{"formula": "Ba3HfTi2O9", "sg": "P-3m1", "xc": "LDA+U", "calculated band gap Eg [eV]": 2.59}
{"formula": "cubic rhenium trioxide", "xc": "WC", "calculated band gap Eg [eV]": 0.00, "expt.": "band gap = 0 eV (metallic, no gap)"}
{"formula": "MgGa2SnN4", "sg": "I-42m", "xc": "HSE06 hybrid DFT", "calculated band gap Eg [eV]": 2.41}
{"formula": "Ga2AlP2As", "sg": "Cm", "xc": "HSE06 hybrid DFT", "calculated band gap Eg [eV]": 2.10}
{"formula": "Cs2Na3LiF6", "sg": "C2", "xc": "r2SCAN meta-GGA", "calculated band gap Eg [eV]": 6.92}
{"formula": "V6RhPd", "sg": "Pm-3", "xc": "HSE06 hybrid DFT", "calculated band gap Eg [eV]": 0.00}
{"formula": "Ca2SSe", "sg": "P4/mmm", "case": "on the lattice of Sr2SSe", "xc": "B3PW91", "calculated band gap Eg [eV]": 3.90}
{"formula": "CuAgB2S2Se2", "sg": "C2", "case": "+0.8% biaxial strain in the (010) plane", "xc": "HISS", "calculated band gap Eg [eV]": 3.04}